First-principles data

Compound  Space group  System  Method  Mean lattice thermal conductivity with one isotope of each element at 300 K by the Boltzmann equation in r2SCAN [W/(m K)]  Share of the heat-carrying phonons' scattering that is by four-phonon collisions at 300 K by the Boltzmann equation in r2SCAN [%]  Free path beyond which half of the heat is carried at 300 K by the Boltzmann equation in r2SCAN [nm]
Mg2Ga2O5  C2/m  temperature: 300  DFT-r2SCAN  15.15  4.7  46.2
YSi3O  P-3m1  temperature: 300  DFT-r2SCAN  17.76  5.0  39.6
triclinic ordered HgAs0.75P1.25  P1, no. 1  temperature: 300  r²SCAN+rVV10  0.91  21.5  57.1
NaAlSi7P2  P21/m  temperature: 300  DFT-r2SCAN  10.28  20.1  20.2
Ga2Si2O7  C2/c  temperature: 300  DFT-r2SCAN  12.47  9.7  106.1
ZnPd3O7  Pnma  temperature: 300  DFT-r2SCAN  28.91  9.0  75.8
tetragonal Al2Ga2Au3CuTe8  P-4, no. 81  temperature: 300  DFT-r2SCAN  0.40  28.1  5.9
tetragonal Be17Ag2S18  P-421m, no. 113  temperature: 300  DFT-r2SCAN  12.19  14.0  19.6
monoclinic NbTa3Cu2O11  Cc, no. 9  temperature: 300  DFT-r2SCAN  2.13  18.2  6.6
orthorhombic SmHfZr4GeNbO16  P2221, no. 17  temperature: 300  DFT-r2SCAN  1.55  13.1  2.4
delafossite AlCuO2  R-3m, no. 166  temperature: 300  DFT-r2SCAN  63.11  9.9  81.7
orthorhombic Zn2SiS2  Pmn21, no. 31  temperature: 300  DFT-r2SCAN  16.68  14.3  181.7
orthorhombic Ga3Hg4Mg4Cu3Te14  C222, no. 21  temperature: 300  DFT-r2SCAN  1.03  26.9  13.6